We ran HSE06 hybrid DFT on AgIn2 in Fm-3m and found that its density of states N(E) averaged over approximately EF ± 0.2 eV is 0.312 states/eV per atom and its Fermi velocity averaged over the Fermi surface is 14.95 10⁵ m/s.
When monoclinic Br4InKTl2 in P2/m (-2.4% equibiaxial strain in (100)) is calculated with r2SCAN meta-GGA (remark: without LO-TO splitting), the highest Γ-point phonon frequency is 124 cm⁻¹.
When orthorhombic Cr2MnMo3V6 in Cmmm is calculated with SevenNet-0 (machine-learned potential), the heat of formation is -0.2 eV/atom.
When orthorhombic GePtSe in Pca21 is calculated with DFT (PBEsol), the heat of formation is -0.6 eV/atom.
We ran optPBE-vdW on rhombohedral CdGeO3 in R-3 (lattice parameters set to ZnGeO3 values) and found that its theoretical direct band gap is 2.511 eV.
We ran PET-OMAD-S (machine-learned potential) on tetragonal Ag2AsCuTe4 in I-4 (biaxially strained by +2% in the (110) plane, cell otherwise fixed) and found that its lowest optical phonon frequency at Γ (imaginary shown as negative) is 27.54 cm⁻¹.
We ran HSE06 hybrid DFT on monoclinic In2N6Sc3Y in P2/m and found that its theoretical energy gap is 1.8 eV.
We ran r2SCAN meta-GGA on trigonal AsIn2N in P3m1 and found that its density of states N(E) averaged over approximately EF ± 0.2 eV is 0.151 states/eV per atom and its Fermi velocity averaged over the Fermi surface is 3.362 10⁵ m/s.